Computed values

[sX-LDA] Al3In2Sb5 (space group Imm2): average electron effective mass = 0.05 m0
[DFT (r2SCAN)] KNaNb2O6 (space group Pm), N substitutional on O (N_O) (site 1 of 6), 1/24 substitution: total magnetization of the cell = 1 Bohr magnetons, maximum local spin moment = 0.664 Bohr magnetons
[DFT (r2SCAN)] Cd3Zn2S2Te3 (space group Cm), neutral H interstitial, 30-atom cell (remark: doubtful: the moment doesn't fit the electron count, so bands are partly filled on this k-mesh): computed energy of the lowest unoccupied state relative to the highest occupied state = 0.000 eV
[DFT (PBEsol)] Au7CuPd2Sn6 (space group Pm): D(E) averaged from about 0.4 eV below to about 0.4 eV above EF = 0.356 states/eV per atom, polycrystalline shear modulus in the Voigt-Reuss-Hill approximation = 17.11 GPa, isotropic Young's modulus in the Voigt–Reuss–Hill (VRH) scheme = 48.45 GPa, isotropic Poisson ratio (VRH) = 0.416
[MGGAC] Cu2Sn7Sr3 (space group P2/m), neutral vacant Sr site (Va_Sr) (next to 4 Cu and 10 Sn), supercell size: 24 atoms: D(E) averaged from about 0.4 eV below to about 0.4 eV above EF = 0.397 states/eV per atom
[PBEsol+DMFT] Pd3Se4 (space group C2/m): maximum PM-phase persistent d-shell moment = 0.039 Bohr magnetons, max. instantaneous d moment = 0.935 Bohr magnetons, mass enhancement m*/m = 1.058
[DFT (PBEsol)] AuBr4Fr5 (space group I4/mmm): bulk elastic modulus = 12 GPa
[DFT (r2SCAN)] stannite Cu2GeS4Zn, Pd substitutional on Zn (Pd_Zn), 1/5 substitution: unit-cell edge length a = 5.327 angstrom, lattice parameter c = 10.46 angstrom, ⟨dNN⟩ (dopant site, 4-fold coordination) = 2.372 angstrom, change in cell volume per atom = 0.140 %
[HLE16] Ga2AlPAs2 (space group Imm2): directionally averaged hole effective mass (harmonic mean) = 0.245 m0
[DFT (PBEsol)] Al10As5Bi3In2P4 (space group P1): mass per unit volume = 4.539 g/cm³, mean NN distance = 2.458 angstrom, unit-cell edge length a = 8.256 angstrom, lattice parameter b = 9.208 angstrom, lattice parameter c = 9.225 angstrom, mean separation ⟨d⟩ between bismuth and its 4 closest neighbors = 2.699 angstrom
[DFT (PBEsol)] SrPtAgGa2 (space group P4/nmm), (100) surface, 6.6 Å film: work function φ = 3.74 eV
[PBEsol+SOC] U2MoWN8 (space group I4/mmm): volume per atom = 10.7 Å^3/atom
[DFT (PBEsol)] InNi2U (space group Fm-3m), (110) facet, 6.8 Å thick film: E_surf = 1.46 J/m²
[MACE-MPA-0 (machine-learned potential)] PtY2 (space group Pnma), Ag substitutional on Pt (Ag_Pt), 1/8 substitution: substitutional energy = 2.19 eV
[hybrid DFT (HSE06)] GeO2Sn (space group P4/nmm), neutral Ge interstitial (Ge_i), supercell size: 32 atoms: computed energy of the lowest unoccupied state relative to the highest occupied state = 0.000 eV
[DFT (PBEsol)] La3NiSi3 (space group Imm2), (010) facet, 10.8 Å thick film: D(E) averaged from about 0.2 eV below to about 0.2 eV above EF = 0.972 states/eV per atom